Computed values

crystal	space group	theory	result
In2GeS	P-4m2	r2SCAN+rVV10	formation energy -0.3 eV per atom
CdP4	P21/c	AMSET without the carriers' screening of phonons (r2SCAN's bands fitted to HSE06's, with spin-orbit coupling)	share of polar phonons in the pure crystal's scattering of holes at 600 K 96 %; ratio of the best axis's peak power factor with holes at 600 K by AMSET to the worst axis's at that doping 2.0; peak power factor with holes at 600 K by AMSET along the best axis 31.5 μW/(cm K²); conductivity with 10¹⁹ holes per cm³ at 600 K by AMSET 58 S/cm; mobility with 10¹⁹ holes per cm³ at 600 K by AMSET 36 cm²/(V s)